copper in Fm$\bar{3}$m, pair of substitutional Mn and Cl atoms on the Cu sublattice, cell with 108 lattice sites, actual separation 3.74 Å, nominal site separation 3.57 Å, 4 mutual host neighbours
functional: DFT-r2SCAN
closest Cl-Cu contact: 2.53 angstrom
off-centre shift of chlorine relative to its lattice site: 0.14 angstrom